cristobalite-like GeSe2 (I-42d), Mg substituting for Ge, 10% Mg; HSE06 (remark: doubtful: the cell's symmetry or starting geometry may have kept it from a lower structure); calculated maximum gap around the Fermi energy 1.771 eV; calculated gap between the highest occupied and lowest unoccupied levels 0.000 eV; net spin magnetic moment per cell 0.252 μ_B; highest spin moment of any atom 0.037 μ_B [experimental value: undoped GeSe2 (amorphous): optical gap 2.1 eV (298 K)]
Ga2YSb (P4/mmm, no. 123), Ge_Sb defect, 1 out of 8; PET-MAD-S 1.6 (machine-learned potential); ΔE_sub 0.2 eV
Hf4O (C2/c, no. 15), Zr_Hf defect (14-fold site), 1 out of 24; r²SCAN; a 6.438 Å; cell parameter along the b axis 11.19 Å; lattice parameter c 5.079 Å; ⟨d⟩ from the doped site to its 2 NNs 2.261 Å; ΔV_atom/V_atom 0.215 %
LaYFe2CGe2 (Cm), (010) surface, 4.0 Å film; HSEsol (remark: doubtful: it includes the strain energy of another functional's geometry); surface formation energy 1.9 J/m^2
D022 NbAl3 (I4/mmm), Pd substituting for Al (site 1 of 2), 1 in 27; HSE06; mean density of states in a window of roughly ±0.4 eV centred on EF 0.270 states/eV per atom
AlCdAgTe3 (Cm, no. 8); r²SCAN (remark: doubtful); hole conductivity effective mass (directional harmonic mean) 0.641 m₀
TaZrHf2Si2 (Fmm2, no. 42); MACE-MPA-0 (machine-learned potential); min. optical phonon freq. at Γ (imag. as negative) 70.89 cm⁻¹
B4N3P (Amm2, no. 38), V_B^0 defect (next to 2 N), supercell size: 64 atoms; r²SCAN (remark: doubtful: the result may have an error that comes from the set-up or the analysis); average outward displacement of the defect's nearest neighbors 0.159 Å
MgBi2Te4 (R-3m), sheet, 1 layer; HSE06+D3; cleaving energy 0.2 J/m^2
Bi2CaS4 (R-3m, no. 166); SevenNet-0+D3(BJ) (machine-learned potential); cell volume per atom 25 Å³ per atom
ZnSiO3 (R32, no. 155), H_i^0 defect, 40-site supercell, all Δμ = 0 relative to the elemental phases; PBEsol; formation enthalpy 3.2 eV
Al2Ga2PSb3 (Pmm2, no. 25); GAM (remark: doubtful: the gap is so narrow that the bands may be inverted); hole conductivity effective mass (directional harmonic mean) 0.075 m₀
Pd3Pt3Mo (P63/m, no. 176), (0001) surface plane, thickness t = 4.5 Å; r²SCAN; surface formation energy 1.9 J/m^2
kesterite SnZnCu2S4, Se_Zn defect, 1 out of 4; PBEsol+D3(BJ) (remark: doubtful: it includes the strain energy of another functional's geometry); ΔE_sub 3.1 eV
GaIn2ScN4 (C2/m, no. 12), (010) surface plane, thickness t = 6.4 Å; PBEsol; surface formation energy 1.8 J/m^2
Ga9Zn2Ca3 (C2/m, no. 12), Ba_Ca defect (12-fold site), 1 out of 6; HSE06; ΔE_sub 0.2 eV